| formula | symmetry | theory | formation enthalpy [eV/atom] |
|---|---|---|---|
| AgAlGe | F-43m | GGA-PBEsol | 0.11 |
| Ga2ZnO4 (gallium zinc oxide) | R3m | GGA-PBE | -1.67 |